{"compound": "step WO2Cl2* + Si* → WO2Cl* + SiCl* on Si-terminated tetragonal WSi2(112) at a pre-existing Si coverage of 14.5 per nm²", "system": "1.24 nm² cell", "method": "harmonic transition-state theory on optB88-vdW//rev-vdW-DF2", "remark": "the same calculation in rev-vdW-DF2 missed its lab check on clean surfaces' barriers; the surface itself rearranges; the search may have missed a lower arrangement of the layer; only an estimate, as no saddle converged; may be too fast, as any rise to the separated fragments isn't counted", "log10(kf/s⁻¹) at 200 °C, per site at unit coverages": 0.5, "log10(kf/s⁻¹) at 300 °C, per site at unit coverages": 2.5, "log10(kf/s⁻¹) at 400 °C, per site at unit coverages": 3.9}
{"compound": "Ti(CH3CH(CH3)O)4 + 2 SiH3Cl → TiSi2 + 4 CH3C(CH3)O + 4 H2 + 2 HCl, with TiSi2 as the solid and all other species gaseous", "method": "ωB97M-V with measured sublimation enthalpies and rev-vdW-DF2's formation energy of the solid", "remark": "this method missed its lab check", "heat of reaction at 298 K (ΔH) [eV]": 5.54}
{"compound": "hydroxylated α-cristobalite SiO2(101) (single silanols, 4.9 OH/nm²)", "system": "C atom (in C9H24N3O3Zr; bonded to 2 H, N and C; one of 2 alike) of the adsorbed product of the step O-Zr(NEtMe)3* + O3 → O-Zr(NEtMe)2(NMeCHMe-OOOH)* (earlier: Zr(NEtMe)4 binds at O-H and loses NEtMe as HNEtMe), coverage 0.61 per nm²", "method": "r²SCAN ΔSCF on r²SCAN+rVV10 geometries", "remark": "not checked against measurements; the product may have lower forms", "ΔEB(C 1s) relative to gas-phase tetrakis(ethylmethylamino)zirconium (C bonded to 2 H, N and C) [eV]": -0.07, "initial-state part of the C 1s shift (relative to C bonded to 2 H, N and C in gaseous Zr(NEtMe)4) [eV]": 0.46, "final-state (screening) part of the C 1s shift (relative to C bonded to 2 H, N and C in gaseous Zr(NEtMe)4) [eV]": -0.53}
{"compound": "β-Si3N4", "system": "(Al_{Si} + Al_{Si}) complex, charge -1, spin 1/2, about Cs symmetry, nucleus: Si with 4 N at 1.69 to 1.75 Å, 4.32 Å from the atom with the most spin, mean of 2 alike", "method": "DFT-HSE06", "remark": "the isotropic part lacks core polarization", "Fermi-contact hyperfine coupling a for silicon-29 [MHz]": 0.95, "anisotropic ²⁹Si hyperfine constant b (A∥ = a + 2b) [MHz]": -0.16}
{"compound": "nitrided SiO2 on the polar faces of 4H-SiC", "system": "O atom (bonded to 2 Si at 1.58 to 1.69 Å with an angle of 145°; 2.2 Å from the defect's centre; 0.9 Å into the amorphous SiO2 from the interface at the C face (000-1) of 4H-SiC) at interstitial H (charge -1; 0.2 Å into the amorphous SiO2 from the interface at the C face (000-1) of 4H-SiC) in a stack", "method": "PBEsol ΔSCF on HSE06 geometries", "remark": "atoms' shifts narrowly missed their lab check; one small model of the interface; atoms move off their sites", "O 1s chemical shift from the average binding energy in the bulk-like region of the amorphous SiO2 in the absence of the defect [eV]": -1.75, "O 1s initial-state shift with respect to the average binding energy in the interior of the amorphous SiO2 without the defect [eV]": -1.18, "final-state shift ΔEFS(O 1s) vs. the mean line inside a-SiO2 without the defect [eV]": -0.57}
{"compound": "gas-phase formation of SnH2(CH3)2 and BH2CH3 from SnH(CH3)3 and BH3 via ligand exchange", "method": "PW6B95-D3(BJ)//ωB97X-D3(BJ)", "remark": "not checked against measurements", "activation enthalpy ΔH‡ at 298 K for the singlet pathway from isolated reactants [kJ/mol]": 15.9}
{"compound": "oxygen vacancy near the GeO2/Ge(001) interface", "system": "1.9 Å into the amorphous GeO2 from interface 1, total charge 0, reaction: Ge-Ge + H2O → Ge-OH + H-Ge", "method": "RPBE", "remark": "one path at one site in one model; may include a change elsewhere in the stack; the products have a lower arrangement; not checked against measurements", "relative energy of the final state (zero: separated neutral site and H2O gas molecule) [eV]": 1.00}
{"compound": "antipolar orthorhombic (Pbca) ZrO2 co-doped with 6.25 cat.% Ge and 6.25 cat.% Sn", "system": "stress-free, one quasi-random Zr28Ge2Sn2O64 cell", "method": "DFT (LDA)", "remark": "not checked against measurements", "shortest axis of the pseudocubic unit cell [Å]": 4.978, "intermediate axis length of the pseudocubic unit cell [Å]": 5.016, "largest of the three pseudocubic cell lengths [Å]": 5.180}
{"compound": "AbA–BcB stacking of bilayer WSSe with its Se-W-S sheets in Se-to-Se contact", "system": "at -4% biaxial strain, sites lettered from the bottom, anions in capitals", "method": "rev-vdW-DF2 with spin-orbit coupling", "remark": "not checked against measurements", "K-point valence band edge referenced to the upper vacuum level [eV]": -5.711, "contribution of layer 1 from the bottom to the valence band maximum [%]": 2, "contribution of layer 2 from the bottom to the valence band maximum [%]": 98, "energy of the conduction band bottom at 0.56 of the Γ-to-K line with the top-side vacuum level set to zero [eV]": -4.658, "projected weight of the lowest-energy conduction band state on layer 1 from the bottom [%]": 54, "projected weight of the lowest-energy conduction band state on layer 2 from the bottom [%]": 46}
{"compound": "N2O(ads) → NO(ads) + N(ads) on acetylacetonate-covered Rh(111) (1.9 ligands/nm²)", "system": "1.57 nm² cell, acac: acetylacetonate", "method": "harmonic transition-state theory on optB88-vdW//rev-vdW-DF2", "remark": "the same calculation in rev-vdW-DF2 missed its lab check on clean surfaces' barriers", "log₁₀ of the forward rate constant kf (s⁻¹) at 200 °C": 9.2, "log₁₀ of the forward rate constant kf (s⁻¹) at 300 °C": 9.8, "log₁₀ of the forward rate constant kf (s⁻¹) at 400 °C": 10.2, "log10 kb (s⁻¹ per site, unit coverages) at 300 °C": -5.8, "log10 of the unblocked reaction probability per gas-surface encounter at 300 °C (no blocking by the layer)": -0.4}
{"compound": "sinoite (Si2N2O)", "system": "(C_{N} + C_{N}) complex, charge +2, atom: C with 1 C at 1.42 Å and 3 Si at 1.88 to 1.94 Å, part of the defect", "method": "DFT-r2SCAN", "ground-state Bader charge of C [e]": -1.60}
{"compound": "InSb (F-43m) with Se on 6.25% of the Sb sites (9.0×10²⁰ cm⁻³)", "system": "periodic array of neutral dopants, at the undoped r2SCAN+rVV10 lattice, no spin-orbit coupling", "method": "DFT-r2SCAN", "remark": "the same calculation in HSE06 missed its lab check; the Fermi level is uncertain; the doped cell's gap is inverted; the sampled k-points may miss some valleys", "εF − εv [eV]": 1.092, "blue shift of the absorption edge [eV]": 1.061}